hexagonal lithium monoboride (P6₃/mmc), species: Si by r2SCAN meta-GGA -> energy released on reacting with solid Si 0.61 eV per Si atom, weight gain in the first step of silicon uptake 32.5 %
monoclinic HZO (P2/c) by r2SCAN meta-GGA (remark: the crystal is unstable) -> energy released on reacting with solid Si 0.12 eV per Si atom
yttrium hafnate pyrochlore by r2SCAN meta-GGA (remark: the crystal is unstable) -> energy released on reacting with solid Si 0.14 eV per Si atom